* amorphous InGaZnO4 (cooled at 270 K/ps), H atom (of a hydroxyl; nearest O at 1.016 and 1.57 Å; its O has Ga at 1.91 Å (which has 3 O), In at 2.31 Å (6 O), In at 2.44 Å (5 O)) at interstitial H (charge -1; as a hydroxyl; nearest metals Ga at 2.3 Å, Ga at 2.6 Å, In at 2.9 Å, Ga at 2.9 Å and Zn at 3.0 Å): HSE06 on r2SCAN geometries (remark: such values missed their lab check, which had only other elements; a learned potential made the glass; metals trap two of the electrons, and in HSE06 such forms are almost never as stable as charge +1; includes a lasting rearrangement of the glass) ²H quadrupole coupling constant C_Q 0.165 MHz, quadrupolar asymmetry parameter ηQ 0.11